{"formula": "TaAsO", "sg": "P21/c, no. 14", "xc": "HISS", "atomic volume [Å³ per atom]": 15.2}
{"formula": "orthorhombic ZrMo2O8", "xc": "r²SCAN+D3(BJ)-ATM", "static relative permittivity": 11.7}
{"formula": "Ti6In2O", "sg": "P-3m1, no. 164", "xc": "GGA-PBEsol", "lowest zone-center optical phonon frequency (negative if imaginary) [1/cm]": 71.55}
{"formula": "PbCd5S6", "sg": "R3", "xc": "GGA-PBEsol", "Debye temperature derived from elastic moduli [K]": 170.8}
{"formula": "Ti2NbV2Fe", "sg": "C2/m, no. 12", "xc": "HSE06", "atomic volume [Å³ per atom]": 14.8}
{"formula": "Zr4CN3", "sg": "Pm, no. 6", "xc": "r²SCAN+SOC", "atomic volume [Å³ per atom]": 13.9}
{"formula": "Sc2HfInC", "sg": "P4/mmm, no. 123", "xc": "MACE-MPA-0 (machine-learned potential)", "c44 [GPa]": 92.37, "Poisson's ratio (Voigt–Reuss–Hill average)": 0.199, "polycrystalline P-wave velocity [km/s]": 5.655, "S-wave velocity of the polycrystalline material [km/s]": 3.468, "Debye temperature derived from elastic moduli [K]": 430.6}
{"formula": "PdNi2Al", "sg": "P4/mmm", "case": "-0.5% uniaxial strain along [001]", "xc": "r²SCAN", "density of states N(E) averaged over approximately EF ± 0.2 eV [states/eV per atom]": 0.604, "mean magnitude of the group velocity on the Fermi surface [10⁵ m/s]": 3.263, "DOS spin polarization near EF [%]": -64.91, "maximum spin magnetic moment on a single atom [Bohr magnetons]": 0.446, "elastic strain energy [meV atom⁻¹]": 0.140, "uniaxial stress σ (positive in tension) [GPa]": -0.758}
{"formula": "Zn2PtAg", "sg": "Pmmm, no. 47", "xc": "HISS", "density of states N(E) averaged over approximately EF ± 0.2 eV [states/eV per atom]": 0.239, "mean magnitude of the group velocity on the Fermi surface [10⁵ m/s]": 11.78}
{"formula": "Sr2IrNi2", "sg": "Immm, no. 71", "xc": "PET-OMat-S (machine-learned potential)", "remark": "without LO-TO splitting", "highest phonon wavenumber at q = 0 (without LO–TO splitting) [1/cm]": 214}
{"formula": "Ca2Mg2Ag3AuZn2", "sg": "C2, no. 5", "xc": "BEEF-vdW", "density of states N(E) averaged over approximately EF ± 0.4 eV [states/eV per atom]": 0.466, "mixing enthalpy with respect to I-4m2 CaMgAu2Zn and I-4m2 CaMgAg2Zn [meV atom⁻¹]": -2.018}
{"formula": "Sr2NCl", "sg": "P63/mmc, no. 194", "xc": "PET-OMat-S (machine-learned potential)", "mean κ_lat (T = 300 K) [W/m-K]": 3.447, "lattice thermal conductivity perpendicular to the c axis at 300 K [W/m-K]": 4.431, "c-axis phonon thermal conductivity κph at T = 300 K [W/m-K]": 1.478, "Tr(κL)/3 at 300 K with zero isotopic mass variance [W/m-K]": 3.498}